First-principles data

substrate-free HfO2 film 3 cation layers thick, cut parallel to the (-111) plane of the monoclinic P21/c crystal, zero adsorbate coverage
functional: r2SCAN+rVV10
remark: not checked against measurements
average net cation charge from Bader analysis in cation layer 1 from the surface, mean of both surfaces: 2.63 e
average net cation charge from Bader analysis in cation layer 2 from the surface, mean of both surfaces: 2.66 e

freestanding Ga2O3 membrane with (010) faces and 7 cation layers, taken from the β polymorph (C2/m), indices defined for lattice constants 12.2, 3.0, 5.8 Å, nothing adsorbed
functional: r2SCAN+rVV10
remark: not checked against measurements; it may have no barrier to the lower form; only metastable
average Bader charge per cation in cation layer 1 from the higher-E_vac surface: 1.88 e
average Bader charge per cation in cation layer 2 from the higher-E_vac surface: 1.92 e
average Bader charge per cation in cation layer 3 from the higher-E_vac surface: 1.95 e
average Bader charge per cation in cation layer 4 from the higher-E_vac surface: 1.96 e
average Bader charge per cation in cation layer 5 from the higher-E_vac surface: 1.94 e
average Bader charge per cation in cation layer 6 from the higher-E_vac surface: 1.94 e

free-standing (112)-oriented anatase TiO2 film (I41/amd, 6 cation layers thick), zero adsorbate coverage
functional: r2SCAN+rVV10
remark: not checked against measurements
average net cation charge from Bader analysis in cation layer 1 from the surface, mean of both surfaces: 2.25 e
average net cation charge from Bader analysis in cation layer 2 from the surface, mean of both surfaces: 2.36 e
average net cation charge from Bader analysis in cation layer 3 from the surface, mean of both surfaces: 2.35 e

substrate-free ZrO2 film 5 cation layers thick, cut parallel to the (111) plane of the monoclinic P21/c crystal, zero adsorbate coverage
functional: r2SCAN+rVV10
remark: not checked against measurements
average net cation charge from Bader analysis in cation layer 1 from the surface, mean of both surfaces: 2.63 e
average net cation charge from Bader analysis in cation layer 2 from the surface, mean of both surfaces: 2.67 e
average net cation charge from Bader analysis in cation layer 3 from the surface, mean of both surfaces: 2.67 e

substrate-free Hf0.5Zr0.5O2 film 6 cation layers thick, cut parallel to the (001) plane of the monoclinic P21/c crystal, 1 NH3 adsorbed on each side of the slab per 27 Å² cell, alternating Hf and Zr cation planes
functional: r2SCAN+rVV10
remark: not checked against measurements; sensitive to the arrangement of H
average Bader charge per cation in cation layer 1 from the higher-E_vac surface: 2.62 e
average Bader charge per cation in cation layer 2 from the higher-E_vac surface: 2.66 e
average Bader charge per cation in cation layer 3 from the higher-E_vac surface: 2.66 e
average Bader charge per cation in cation layer 4 from the higher-E_vac surface: 2.66 e
average Bader charge per cation in cation layer 5 from the higher-E_vac surface: 2.66 e
average Bader charge per cation in cation layer 6 from the higher-E_vac surface: 2.61 e

substrate-free film of 6 cation layers cut parallel to (10-10) from a wurtzite-type AlN crystal (P63mc), 2×1 supercell, 2 NH3 adsorbed on each surface per 31 Å² cell
functional: r2SCAN+rVV10
remark: not checked against measurements
average net cation charge from Bader analysis in cation layer 1 from the surface, mean of both surfaces: 2.42 e
average net cation charge from Bader analysis in cation layer 2 from the surface, mean of both surfaces: 2.42 e
average net cation charge from Bader analysis in cation layer 3 from the surface, mean of both surfaces: 2.42 e

a free-standing (0001) film of 8 cation layers cut from α (corundum, R-3c) Al2O3, indexed on a 4.8 × 4.8 × 13.0 Å cell, with 1 × (O replaced by 2 F) on each face per 20 Å² cell
functional: r2SCAN+rVV10
remark: not checked against measurements
average net cation charge from Bader analysis in cation layer 1 from the surface, mean of both surfaces: 2.51 e
average net cation charge from Bader analysis in cation layer 2 from the surface, mean of both surfaces: 2.52 e
average net cation charge from Bader analysis in cation layer 3 from the surface, mean of both surfaces: 2.52 e
average net cation charge from Bader analysis in cation layer 4 from the surface, mean of both surfaces: 2.52 e